DFT results

Nb$_3$CrAl$_2$C$_2$ (space group P3m1, no. 156), neutral vacant Al site (12-fold site), simulation box of 32 atoms | r²SCAN | density of states within about 0.4 eV of the Fermi energy: 0.524 states/eV per atom
La$_2$Rh$_3$Zn (space group P6$_3$/mmc, no. 194), (10-10)-oriented surface, d$_{slab}$ = 9.6 Å | r2SCAN+SOC | workfunction: 2.80 eV
YPtCuGa$_2$ (space group P4/nmm, no. 129), Zr at the Y position, site fraction 1/6 | r²SCAN | substitutional energy: 1.16 eV
Ge5Si (space group P21), neutral Ge vacancy (site 4 of 5), 24-atom cell | DFT-LDA | calculated E$_{gap}$ (HOMO-LUMO): 0.000 eV